Computed values

r2SCAN+rVV10 predicts that Ba16ZrSn7S32 in #1 has a V/N of 28.8 A^3/atom.

r²SCAN predicts that beta-MgMoO4 in C2/m has a bulk modulus of 94 GPa.

r2SCAN+rVV10, against HSE06's band edges gives B on C's site in rhombohedral C60 polymer (C) in R-3m a trap depth of the deepest defect level, relative to the nearest band edge of 0.34 eV and an acceptor transition level of the dopant relative to the valence-band maximum of 0.98 eV.

r2SCAN+rVV10 predicts that a (201) slab of SrCuGa in #198 has a surface energy γ of 1.00 J m⁻².